First-principles data

Task: estimate the MVS result for orthorhombic Co3P2O8 (Cmce, #64).
Answer: magnetization M 0.69 μB/atom

Task: estimate the DFT-r2SCAN result for SrCu2O2 (I41/amd) (+2% biaxial strain in the (100) plane).
Answer: harmonic average of the effective mass of holes over crystal directions 0.806 m_0, strain energy 5.784 meV per atom and average in-plane normal stress (+ tensile, − compressive) 3.198 GPa

Q: What does DFT-PBEsol give for orthorhombic AuAgK8Br6 (Immm, #71)?
A: The electron effective mass is 0.58 m_0.

Q: What does SOGGA give for Mn3Ge (P63/mmc) (at 12 GPa)?
A: The mean atomic volume is 10.9 Å^3/atom.